Task: estimate the DFT (PBEsol) result for Li2CdSiSe4 [I-4] (-2.4% strain applied along the [100] axis) (remark: without LO-TO splitting).
Answer: highest phonon wavenumber at q = 0 (without LO–TO splitting) 408 cm-1

Q: What does DFT (PBEsol) give for NbNi2Si2 [I4/mmm] (remark: without LO-TO splitting)?
A: The highest phonon wavenumber at q = 0 (without LO–TO splitting) is 552 cm-1.

Q: What does HSE06 hybrid DFT give for ordered ZnSn0.5Si0.5As2 [I-42m] (+0.8% (001) biaxial strain) (remark: without LO-TO splitting)?
A: The highest phonon wavenumber at q = 0 (without LO–TO splitting) is 410 cm-1.

Q: What does DFT (PBEsol) give for BAl4As4Sb [I-4m2] (+3% [100]/[001] shear strain) (remark: without LO-TO splitting)?
A: The highest phonon wavenumber at q = 0 (without LO–TO splitting) is 552 cm-1.

Task: estimate the MACE-MPA-0 (machine-learned potential) result for AgAlSe2O8 [C2/m] (remark: without LO-TO splitting).
Answer: highest phonon wavenumber at q = 0 (without LO–TO splitting) 860 cm-1

Q: What does PET-OMAD-S (machine-learned potential) give for ordered Mg0.5Hg0.5SiP2 [I-4] (remark: without LO-TO splitting)?
A: The highest phonon wavenumber at q = 0 (without LO–TO splitting) is 474 cm-1.

Q: What does r2SCAN meta-GGA give for Rb4H4TeS3 [P1] (cell parameters taken from K4H4TeS3) (remark: without LO-TO splitting)?
A: The highest phonon wavenumber at q = 0 (without LO–TO splitting) is 4302 cm-1.

Task: estimate the HSE06+D3(BJ) result for VCdBr4 [C2/m] (remark: without LO-TO splitting).
Answer: highest phonon wavenumber at q = 0 (without LO–TO splitting) 240 cm-1

Task: estimate the MACE-MPA-0 (machine-learned potential) result for SrAs2Sc2O7 [R32] (remark: without LO-TO splitting).
Answer: highest phonon wavenumber at q = 0 (without LO–TO splitting) 797 cm-1

Task: estimate the DFT (PBEsol) result for aluminium thiophosphate (AlPS4) [I-4] (remark: without LO-TO splitting).
Answer: highest phonon wavenumber at q = 0 (without LO–TO splitting) 542 cm-1

Task: estimate the optB88-vdW result for plumbous oxide (PbO) [P6_3/mmc] (cell parameters taken from BaO) (remark: doubtful: the result may have an error that comes from the set-up or the analysis; without LO-TO splitting).
Answer: highest phonon wavenumber at q = 0 (without LO–TO splitting) 327 cm-1

Task: estimate the BEEF-vdW result for Co3Ga2Al [P4/mmm] (remark: without LO-TO splitting).
Answer: highest phonon wavenumber at q = 0 (without LO–TO splitting) 354 cm-1

Task: estimate the HSE06 hybrid DFT result for RbGaC2O6 [R-3] (remark: without LO-TO splitting).
Answer: highest phonon wavenumber at q = 0 (without LO–TO splitting) 1461 cm-1

Q: What does PET-MAD-S 1.6 (machine-learned potential) give for Zr2PdP3 [P-4m2] (remark: without LO-TO splitting)?
A: The highest phonon wavenumber at q = 0 (without LO–TO splitting) is 322 cm-1.

Q: What does DFT (PBEsol) give for Ti3Co2Ir3 [P-62m] (-1.2% strain applied along the [0001] axis) (remark: without LO-TO splitting)?
A: The highest phonon wavenumber at q = 0 (without LO–TO splitting) is 282 cm-1.

Task: estimate the DFT-LDA result for GaBr2I [P-1] (at 2 GPa) (remark: without LO-TO splitting).
Answer: highest phonon wavenumber at q = 0 (without LO–TO splitting) 316 cm-1

Q: What does DFT (PBEsol) give for ScMoFe4 [F-43m] (remark: without LO-TO splitting)?
A: The highest phonon wavenumber at q = 0 (without LO–TO splitting) is 348 cm-1.

Q: What does r2SCAN meta-GGA give for ordered AlP0.5Sb0.5 [Pmc2_1] (remark: without LO-TO splitting)?
A: The highest phonon wavenumber at q = 0 (without LO–TO splitting) is 420 cm-1.

Q: What does GAM give for ordered Ta0.5Nb0.5As2 [Cm] (+1.5% strain applied along the [001] axis) (remark: without LO-TO splitting)?
A: The highest phonon wavenumber at q = 0 (without LO–TO splitting) is 270 cm-1.

Task: estimate the DFT (PBEsol) result for Li4RaSb2 [R-3m] (-1% (0001) biaxial strain) (remark: without LO-TO splitting).
Answer: highest phonon wavenumber at q = 0 (without LO–TO splitting) 379 cm-1

Task: estimate the DFT (PBEsol) result for RbK2ReO4 [I-4] (-1.6% (001) biaxial strain) (remark: without LO-TO splitting).
Answer: highest phonon wavenumber at q = 0 (without LO–TO splitting) 859 cm-1

Q: What does r2SCAN meta-GGA give for CsTiO6Cl [P312] (remark: without LO-TO splitting)?
A: The highest phonon wavenumber at q = 0 (without LO–TO splitting) is 768 cm-1.

Task: estimate the DFT (PBEsol) result for SrMg2H6 [P4/mmm] (remark: without LO-TO splitting).
Answer: highest phonon wavenumber at q = 0 (without LO–TO splitting) 1739 cm-1

Task: estimate the PET-OMAD-S (machine-learned potential) result for Cd2GeSiAs4 [I-4] (at 3 GPa) (remark: without LO-TO splitting).
Answer: highest phonon wavenumber at q = 0 (without LO–TO splitting) 392 cm-1